1. BaThCl₆ in P4₂/m: HSE06 calculated smallest direct gap 6.07 eV
2. BaZnBr₄ in P-42₁c: r²SCAN calculated electronic band gap 4.5 eV
3. Th₂O₃Se in P4/nmm: an optimally tuned hybrid (PBE-based) optimally tuned short-range exact-exchange fraction 32.2 %, mean-square spread of the Wannier orbital chosen for optimal tuning 2.70 Å²
4. BaMnO₂ in C2/c: r²SCAN+U calculated electronic band gap 1.5 eV
5. Fe2O(BO3) in Pnma: r²SCAN volumetric mass density 4.58 g/cm³, formation energy with respect to competing phases 9 meV atom⁻¹, cohesion energy 5.77 eV atom⁻¹, DOS at EF 0.30 per eV per atom
6. C₂H₇As in P-1: r²SCAN+D4 net spin moment 0.0 μB/atom
7. NaAuHfTe₃ in P2₁/m: r²SCAN net spin moment 0.0 μB/atom
8. SrCo2AlO6 in C2/m: r²SCAN volume 12 A^3/atom